First-principles data

compound	symmetry	case	functional	remark	highest phonon wavenumber at q = 0 (without LO–TO splitting) [1/cm]
CSi<sub>7</sub>	P-4m2	-	r2SCAN meta-GGA	without LO-TO splitting	590
MoRu<sub>2</sub>Zn	Fm-3m	-	DFT (PBEsol)	without LO-TO splitting	234
Sc<sub>4</sub>BSb<sub>2</sub>	I4/mmm	-	DFT (PBEsol)	without LO-TO splitting	601
LaPt<sub>2</sub>Zn<sub>3</sub>	P6/mmm	-	PET-OMat-S (machine-learned potential)	without LO-TO splitting	215
Hg<sub>4</sub>AgCuAl<sub>2</sub>	R-3m	-	PET-OMat-S (machine-learned potential)	without LO-TO splitting	157
In<sub>5</sub>GaP<sub>5</sub>As	P3m1	-	PET-OMAD-S (machine-learned potential)	without LO-TO splitting	349
Rb<sub>3</sub>RhH<sub>6</sub>	Fm-3m	-	DFT (PBEsol)	without LO-TO splitting	1940
La<sub>4</sub>WAs<sub>2</sub>Te	P2/m	-	HSE06 hybrid DFT	without LO-TO splitting	175
Pb<sub>3</sub>CdTe<sub>4</sub>	R-3m	-	GFN1-xTB (tight binding)	without LO-TO splitting	162
Hf<sub>3</sub>Zr<sub>2</sub>WN<sub>6</sub>	P3m1	-	PET-OMAD-S (machine-learned potential)	without LO-TO splitting	623
C<sub>28</sub>H<sub>16</sub>N<sub>2</sub>	C2/c	under 6 GPa	r2SCAN+D3(BJ)	without LO-TO splitting	3295
C<sub>2</sub>H<sub>14</sub>F<sub>4</sub>O<sub>5</sub>SeZr	P-1	-	rVV10	without LO-TO splitting	3458